{"formula": "low-density amorphous InGaZnO4 (5.53 g/cm³)", "case": "O atom (bonded to 2 Ga and 1 Zn; 3.98 Å from the defect) at an O vacancy (charge 0; the missing O was bonded to 2 In and 1 Ga; nearest metals In at 1.5 Å, Ga at 1.7 Å, In at 2.5 Å, Zn at 3.2 Å and In at 3.5 Å)", "xc": "r2SCAN", "remark": "not checked against measurements; a learned potential made the glass; with the core hole its sign may differ", "initial-state oxygen 1s core-electron binding energy minus its mean value in the film without defects [eV]": -0.32, "initial-state ΔBE(O 1s) vs. the same atom without the defect [eV]": 0.07}